DFT results

* DyAsTe (Pnma), (102) surface, ending in As over Te, from the bulk band edges: DFT-r2SCAN (remark: 4f levels left out) ionization potential 5.05 eV
* kesterite AgCuZnSnSe4, Zn_Cu: DFT-HSE06 transition level above valence band (+1/0) 0.79 eV, transition level below conduction band (+1/0) 0.00 eV
* Sr0.75Ba0.25Gd2O4 (Pnma, orthorhombic), randomly substituted solid solution: DFT-r2SCAN formation energy -3.50 eV per atom
* orthorhombic Mo2O4(P2O7) (Pnma, orthorhombic), Sb_Mo, direct coordinates -0.0 0.25 0.22, Wyckoff symbol 4c: r2SCAN with HSE06 band edges transition level above valence band (+2/+1) 1.02 eV, transition level below conduction band (+2/+1) 3.19 eV, transition level above valence band (+1/0) 1.76 eV, transition level below conduction band (+1/0) 2.46 eV, transition level above valence band (0/-1) 2.77 eV, transition level below conduction band (0/-1) 1.45 eV
* monoclinic BaLaBi2S6(011) surface (P21/c, monoclinic), S-terminated, with S and Bi beneath: r2SCAN+rVV10 outer atoms move out from slab middle (S) -0.22 Å
* 4H-NbSe2(0001) surface (P-6m2, hexagonal), Se-terminated, with Nb, Se, Se, Nb, Se and Se beneath: r2SCAN+rVV10 mean surface energy 0.19 J/m², cleavage energy 23.7 meV/Å², mean tensile surface stress averaged over directions 0.0 N/m
* NaSn2(PO4)3 (R-3c), interstitial H, in the growth that favours it most: r2SCAN with HSE06 band edges formation energy with Fermi level in mid gap 0.95 eV
* ferroelectric orthorhombic HfO2, Al_Hf–Al_Hf complex: DFT-HSE06 (remark: the host may rearrange around Al_Hf–Al_Hf(0)) net spin moment (charge 0) 0 μB
* rhombohedral Y6WO12 (R-3, rhombohedral), V_Y: r2SCAN with HSE06 band edges zero phonon line (electron capture at charge -2) 2.65 eV, relaxation energy (electron capture at charge -2) 1.20 eV, mean phonon energy (electron capture at charge -2) 49 meV, lower bound on the Huang Rhys factor (electron capture at charge -2) 24.3, classical barrier to nonradiative capture (electron capture at charge -2) 0.44 eV, emission peak if radiative (electron capture at charge -2) 1.45 eV
* UAsP (P4/nmm), (100) surface, ending in UAsP over UAsP: DFT-r2SCAN moment within spheres of topmost atoms (U) 1.93 μB
* monoclinic Sr5W3O14(001) surface (Cc, monoclinic), Sr-terminated, with Sr and O beneath, from the bulk band edges: DFT-HSE06 electron affinity 0.38 eV
* Bi2S6O21 (P-1): DFT-r2SCAN formation energy -1.36 eV per atom
* tetragonal Hg3BeS4(110) surface (I-42m, tetragonal), S-terminated, with 2 Hg beneath, from the bulk band edges: DFT-r2SCAN ionization potential 6.08 eV
* SbO(AsO4) (P212121), (010) surface, ending in O over OAs, half a plane of O, O, Sb, O and O: DFT-r2SCAN outer atoms move out from slab middle (O) 0.24 Å
* orthorhombic GaAlN2(100) surface (Pmc21, orthorhombic), AlN-terminated, with GaN beneath, from the bulk band edges: DFT-HSE06 ionization potential 6.55 eV
* monoclinic GaAlO3 (C2/m), N on O's site, site 4i at 0.5 0 0.24: r2SCAN with HSE06 band edges emission width at 300 K (hole capture at charge -1) 0.68 eV
* monoclinic Sr2CoWO6(001) surface (P21/c, monoclinic), terminated by 2 O, with CoW beneath, from the bulk band edges: DFT-HSE06 electron affinity 2.98 eV
* α-quartz GeO2 (P3121, trigonal), N_O–N_O complex: DFT-HSE06 (remark: the host may rearrange around N_O–N_O(+2); the host may rearrange around N_O(+2)) binding energy (positive if they attract) (Fermi level at the host's own trapped hole's level) 0.91 eV
* monoclinic BaW2TeO9 (P21, monoclinic), H_i, defect formation energy minimized over growth conditions: r2SCAN with HSE06 band edges formation energy with Fermi level in mid gap 0.40 eV
* monoclinic C12H18Br4 (Cc, monoclinic), S_Br, Wyckoff 4a, (x, y, z) = (0.29, 0.46, 0.64), μ_i fixed by the compound's decomposition products: r2SCAN+rVV10 with HSE06 band edges formation energy with Fermi level in mid gap 1.51 eV
* AgCoPO4 (P-1), (100) surface, ending in O over O and AgP: r2SCAN+U outer atoms move out from slab middle (O) -0.24 Å
* orthorhombic CsSCN (Pnma, orthorhombic), H_i: r2SCAN+rVV10 with HSE06 band edges transition level above valence band (+1/0) 2.69 eV, transition level below conduction band (+1/0) 2.75 eV, transition level above valence band (0/-1) 2.82 eV, transition level below conduction band (0/-1) 2.63 eV
* monoclinic KAgHfTe2Se (P21/m, monoclinic), V_Ag: DFT-HSE06 transition level above valence band (0/-1) 0.03 eV, transition level below conduction band (0/-1) 0.59 eV
* hexagonal Ni2Ta9S6 (P-62m, hexagonal), dilute F_S: DFT-r2SCAN (remark: with a chemical potential of -2.06 eV for the replaced atom) heat of solution from its element -2.50 eV